r²SCAN gives Cu3Ag2Au4 in C2/m an avg. Im ε_inter for λ from 800 to 2500 nm of 16. r²SCAN predicts that SrAu4Ga2Sn in R-3m has a Sr 4d projected DOS at the Fermi level (states/eV per Sr atom) of 0.27, an Au 5d projected DOS at the Fermi level (states/eV per Au atom) of 0.066, a Ga 4s projected DOS at the Fermi level (states/eV per Ga atom) of 0.069, a Ga 4p projected DOS at the Fermi level (states/eV per Ga atom) of 0.40, a Sn 5s projected DOS at the Fermi level (states/eV per Sn atom) of 0.046 and a Sn 5p projected DOS at the Fermi level (states/eV per Sn atom) of 0.39. r²SCAN predicts that Hf2RuAu3 in P4mm has a main component Vzz of the EFG tensor at Ru of -17.8 ×10²¹ V/m², an asymmetry parameter of the electric field gradient at Ru of 0.00, a size of the Ru NMR quadrupolar coupling CQ of 197 MHz and a frequency of the uppermost Ru NQR line of 59.2 MHz. r2SCAN+U+rVV10 predicts that K2MoO3(C2O4)·H2O in P21/c has an atomic volume of 13.3 Å³/atom. r²SCAN gives VPd12Ga3 in P4/mmm an atomic volume of 14.6 Å³/atom. r2SCAN+rVV10 predicts that Cs2AgCl2F2 in Cmce has a main component Vzz of the EFG tensor at Cs of 4.93 ×10²¹ V/m², an asymmetry parameter of the electric field gradient at Cs of 0.00, a size of the Cs NMR quadrupolar coupling CQ of 0.409 MHz, a frequency of the uppermost Cs NQR line of 0.088 MHz, a main component Vzz of the EFG tensor at Ag of -4.88 ×10²¹ V/m² and an asymmetry parameter of the electric field gradient at Ag of 0.32. r2SCAN+rVV10 predicts that Ca2BN in C2/m has a bulk modulus K of 45 GPa. r2SCAN+U predicts that NiRhF6 in Fm-3m has a net magnetization of 0.38 μB per atom. HSE gives CaNiO3 in P63mc a calculated minimum direct energy gap of 3.20 eV and a calculated Eg (with SOC) of 2.95 eV. r²SCAN gives InV4Se8 in F-43m a net magnetization of 0.54 μB per atom. r2SCAN+U gives NiRhO4 in P2/m a free-carrier plasma frequency of 3.06 eV, a Fermi velocity vF (rms) of 2.80 ×10⁵ m/s, a ρ0λ product of 16.2 ×10⁻¹⁶ Ω m², a minimum plasma frequency of 2.26 eV, an ωp,max of 3.43 eV and an electrical resistivity times electron mean free path (ρ·λ) for transport along the best axis of 13.4 ×10⁻¹⁶ Ω m². r2SCAN shifted to the HSE06 gap + spin-orbit coupling predicts that Cs2RbBiCl6 in P21/c has an optical absorption edge at 1 μm⁻¹ (direct transitions only) of 3.92 eV, a calculated absorption edge offset above Eg of 0.02 eV, an optical absorption edge at 10 μm⁻¹ (direct transitions only) of 3.95 eV, a direct absorption coefficient at 589 nm of 0.00 per μm and an ideal PCE at 0.5 μm absorber thickness (direct transitions only) of 0.1 %.